{"formula": "orthorhombic ScAsTe", "sg": "Pnma", "case": "(010) slab, 3.9 Å film", "xc": "r2SCAN+SOC", "vacuum work function [eV]": 4.85}
{"formula": "orthorhombic intermetallic Fe7Co", "sg": "Fmmm", "case": "(110) slab, 9.9 Å film", "xc": "r2SCAN", "remark": "doubtful", "vacuum work function [eV]": 4.89}
{"formula": "TiV3", "sg": "Cmcm", "case": "(001) surface, 8.4 Å film", "xc": "MVS", "vacuum work function [eV]": 4.66}
{"formula": "rhombohedral intermetallic Pd2Ni3", "sg": "R-3m", "case": "(10-11) slab, 6.8 Å film", "xc": "PBEsol", "vacuum work function [eV]": 4.96}
{"formula": "tetragonal La5RuTe4 (lanthanum ruthenium telluride)", "sg": "I4/m", "case": "(001) slab, 9.6 Å film", "xc": "r2SCAN+SOC", "vacuum work function [eV]": 3.24}
{"formula": "intermetallic Ni2AuZn", "case": "thin film exposing the (100) face, about 8 Å thick (on the ordered crystal's own axes), with Cu for the outermost Au", "xc": "PBEsol", "vacuum work function [eV]": 4.90}
{"formula": "cubic intermetallic TaIrZn2", "sg": "F-43m", "case": "(110) slab, 10.9 Å film", "xc": "r2SCAN", "vacuum work function [eV]": 4.70}
{"formula": "tetragonal SrRhPdP2 (strontium rhodium palladium phosphide)", "sg": "I-4m2", "case": "(100) slab, 6.2 Å film", "xc": "HSE06", "vacuum work function [eV]": 3.69}
{"formula": "monoclinic SbVS4", "sg": "P2/m", "case": "2D sheet, 1 layer", "xc": "LDA", "vacuum work function [eV]": 5.93}
{"formula": "trigonal intermetallic CoAuIn", "sg": "P3m1", "case": "(11-20) slab, 6.7 Å film", "xc": "HSE06", "vacuum work function [eV]": 4.40}
{"formula": "tetragonal ReGaSi (rhenium gallium silicide)", "sg": "P4/nmm", "case": "(110) slab, 6.7 Å film", "xc": "r2SCAN+rVV10", "vacuum work function [eV]": 4.38}
{"formula": "orthorhombic intermetallic ZrAgAl", "sg": "Cmcm", "case": "(001) slab, 10.8 Å film", "xc": "r2SCAN", "vacuum work function [eV]": 3.89}
{"formula": "Ge2Te3", "case": "Al substituting for Ge (4-fold site) in a sheet, 6.25% Al", "xc": "HSE06", "vacuum work function [eV]": 5.23}
{"formula": "Rh2PdZn3", "sg": "P4/mmm", "case": "(110) surface, 8.4 Å film", "xc": "r2SCAN+D3(BJ)+SOC", "vacuum work function [eV]": 4.75}
{"formula": "tetragonal BaNi2SnSb (barium nickel tin antimonide)", "sg": "P4/nmm", "case": "(100) slab, 6.8 Å film", "xc": "PBEsol", "vacuum work function [eV]": 3.50}
{"formula": "orthorhombic ordered NbAs0.5P0.5", "sg": "Imm2", "case": "(010) slab, 5.1 Å film", "xc": "PBEsol", "vacuum work function [eV]": 4.59}